DFT results

PBEsol on r2SCAN+rVV10 geometries predicts that a freestanding (201)-oriented antipolar Pbca HfO2 thin film with a thickness of 8 cation layers (Miller indices referred to a 10.0 × 5.2 × 5.0 Å cell, 3 H2O adsorbed per 74 Å² surface cell on each side) (remark: not checked against measurements; sensitive to the arrangement of H) has a magnitude of the vacuum-level step across the film of 0.37 eV.